Calculated properties

Task: estimate the SCAN result for tetragonal O6Sr2TiZr (P4mm, tetragonal).
Answer: formation energy -3.57 eV per atom

Task: estimate the PBEsol result for trigonal Al2InO6Sc (P-3m1, trigonal).
Answer: formation energy -2.88 eV per atom

Task: estimate the r2SCAN result for monoclinic HfO8Si2Ta (C2/m, monoclinic) (remark: doubtful: it includes the strain energy of another functional's geometry).
Answer: formation energy -2.97 eV per atom

Task: estimate the PBEsol result for orthorhombic Cd3S3SeZn (Ima2, orthorhombic).
Answer: formation energy -0.65 eV per atom

Q: What does PBE+D3(BJ) give for tetragonal C2PbSi (I-42d, tetragonal)?
A: The formation energy is 0.60 eV per atom.

Task: estimate the PBE result for trigonal CoIr2Ru3 (P-3m1, trigonal) (remark: doubtful: it includes the strain energy of another functional's geometry).
Answer: formation energy 0.09 eV per atom

Task: estimate the PET-OMAD-S+D3(BJ) (machine-learned potential) result for monoclinic ordered Zr0.5Ti0.5I4 (P2, monoclinic).
Answer: formation energy -1.19 eV per atom

Q: What does PBE+U give for orthorhombic GdGeIr (Pnma, orthorhombic)?
A: The formation energy is -0.86 eV per atom.

Q: What does BLYP give for an ultrathin sheet of Sb3ScTe6 (remark: doubtful: it includes the strain energy of another functional's geometry)?
A: The formation energy is -0.34 eV per atom.

Q: What does PBE+D3(BJ) give for tetragonal ordered InP0.25As0.75 (P-4m2, tetragonal)?
A: The formation energy is -0.19 eV per atom.

Task: estimate the PBEsol result for cubic AlMnRhTa (F-43m, cubic).
Answer: formation energy -0.56 eV per atom

Task: estimate the PBE result for trigonal Cd2O4SnZn (P3m1, trigonal) (remark: doubtful: it includes the strain energy of another functional's geometry).
Answer: formation energy -0.94 eV per atom

Q: What does LDA give for hexagonal CaGeSb2Zn (P-6m2, hexagonal)?
A: The formation energy is -0.19 eV per atom.

Task: estimate the PBE result for hexagonal tungsten bronze NaO9W3 (P6/mmm, hexagonal).
Answer: formation energy -2.16 eV per atom

Task: estimate the PBE result for cubic BiCs2S6Ta (Fm-3m, cubic).
Answer: formation energy -0.65 eV per atom

Q: What does MACE-MPA-0 (machine-learned potential) give for V4Ni4GeSi3 (Pm)?
A: The formation energy is -0.52 eV per atom.

Q: What does r2SCAN+rVV10 give for Cu3Au-type MnPd3?
A: The formation energy is -0.37 eV per atom.

Q: What does AM05 give for rhombohedral ordered Si0.5Ge0.3Sn0.2 (R3m, rhombohedral) (remark: doubtful: it includes the strain energy of another functional's geometry)?
A: The formation energy is 0.11 eV per atom.

Task: estimate the r2SCAN result for rhombohedral ordered GaP0.6As0.4 (R3m, rhombohedral) (remark: doubtful: it includes the strain energy of another functional's geometry).
Answer: formation energy -0.49 eV per atom

Task: estimate the r2SCAN+D3(BJ) result for trigonal NbSe4W (P-3m1, trigonal).
Answer: formation energy -0.78 eV per atom

Task: estimate the PBE+D3(BJ) result for hexagonal ReS2Se2W (P-6m2, hexagonal).
Answer: formation energy -0.47 eV per atom

Task: estimate the SevenNet-0+D3(BJ) (machine-learned potential) result for orthorhombic niobia (Cmmm, orthorhombic).
Answer: formation energy -2.52 eV per atom
Experimentally, Nb2O5 (phase not stated) has a formation enthalpy of -463.2 kcal/mol (298 K).

Q: What does PBEsol give for triclinic GeN4OSeSi3 (P1, triclinic) (P1-type order, 38% pairs of dissimilar atoms)?
A: The formation energy is -1.08 eV per atom.

Task: estimate the LDA result for monoclinic HTaV (Cm, monoclinic) (remark: doubtful: it includes the strain energy of another functional's geometry).
Answer: formation energy -0.22 eV per atom

Task: estimate the PBEsol result for orthorhombic magnesium orthostannate (Pbam, orthorhombic) (remark: doubtful: it includes the strain energy of another functional's geometry).
Answer: formation energy -2.31 eV per atom

Task: estimate the rSCAN result for tetragonal BiCa3O7V (I4mm, tetragonal) (remark: doubtful: it includes the strain energy of another functional's geometry).
Answer: formation energy -2.44 eV per atom

Task: estimate the LDA result for Ag2AuSn (F-43m).
Answer: formation energy -0.05 eV per atom

Q: What does PBEsol give for orthorhombic NO2SrTa (Ama2, orthorhombic)?
A: The formation energy is -2.50 eV per atom.

Q: What does PBEsol give for tetragonal FeGe2O6Ta (P4/mmm, tetragonal)?
A: The formation energy is -1.52 eV per atom.

Q: What does RPBE give for cubic Hf2O7Sb2 (Fd-3m, cubic) (remark: doubtful: it includes the strain energy of another functional's geometry)?
A: The formation energy is -2.16 eV per atom.

Task: estimate the r2SCAN+rVV10 result for rhombohedral C7NbSi6 (R3m, rhombohedral).
Answer: formation energy -0.22 eV per atom

Q: What does PBE give for MgSnO3 (Pm-3m)?
A: The formation energy is -1.48 eV per atom.